silanol-terminated SiO2 (α-cristobalite, (101) face) with 4.9 single ≡Si–OH sites per nm², surface O atom (bonded to H and Si, and to Hf of the adsorbate; donating an H bond to O; level with the adsorbate-free surface's top heavy atom) beside the adsorbed product of the step Hf-O-H* + TiCl4 → Hf-O-TiCl3* + HCl (earlier: HfCl4 binds at O-H and loses Cl as HCl, then H2O replaces the grafted group's Cl with OH, releasing HCl (three times)), at a coverage of 0.61/nm²
functional: r2SCAN on r2SCAN+rVV10 geometries
remark: the product may have lower forms
Bader charge on O in the ground state: -1.47 e
q_Bader(O) with the core hole (hole charge included): -0.89 e

bare alpha-Al2O3 (0001), O atom (bonded to O and Al of the surface) of adsorbed atomic O, at a coverage of 0.73/nm²
functional: r2SCAN on r2SCAN+rVV10 geometries
Bader charge on O in the ground state: -0.68 e

monoclinic HfO2 (P21/c), interstitial Cu, charge +1, atom: O with 1 Cu at 1.91 Å and 3 Hf at 2.11 to 2.20 Å, 1.9 Å from the defect
functional: r2SCAN
ground-state Bader charge of O: -1.27 e
defect-induced change in the Bader charge on oxygen: 0.03 e

InGaZnO4 (P2/m), interstitial F next to interstitial F, Ga and Zn ordered in rows, charge 0, on the O site with 2 Ga at 1.89 to 1.90 Å and 2 Zn at 1.99 to 2.34 Å
functional: r2SCAN
Q_O (Bader, single atom at r = 2.9 Å from the defect centre): -0.73 e
Q_O (Bader, single atom at r = 3.0 Å from the defect centre): -1.29 e
O Bader charge (mean of 2 atoms, 3.1 Å from defect centre): -1.29 e
Q_O (Bader, single atom at r = 3.2 Å from the defect centre): -1.29 e
Q_In (Bader, single atom at r = 3.4 Å from the defect centre): 1.95 e
Q_Zn (Bader, single atom at r = 3.5 Å from the defect centre): 1.37 e

monoclinic ZrO2 (P2_1/c, no. 14), Al–H complex (Al_Zr–H_i), in the q = -2 charge state
functional: r2SCAN
Q_O (Bader, single atom at r = 2.6 Å from the defect centre): -1.35 e
Q_O (Bader, single atom at r = 2.8 Å from the defect centre): -1.36 e
Q_O (Bader, single atom at r = 2.9 Å from the defect centre): -1.39 e
O Bader charge (mean of 2 atoms, 3.0 Å from defect centre): -1.37 e
Q_O (Bader, single atom at r = 3.6 Å from the defect centre): -1.29 e
partial charge q from Bader analysis of one O atom 3.8 Å away from the defect center, the lower in signed value of 2 types there: -1.42 e